| Compound | Symmetry | Theory | Magnetization M [μB per atom] |
|---|---|---|---|
| Mn2Se3S | P-3m1, No. 164 | r2SCAN+rVV10 | 1.0 |
| AgFe2I6Cl2 | P-3, No. 147 | r2SCAN+U+rVV10 | 0.8 |
| CrVO2Cl2 | Pmm2, No. 25 | r2SCAN+U+rVV10 | 0.5 |
| WMn2B4 | Immm, No. 71 | r2SCAN | 0.6 |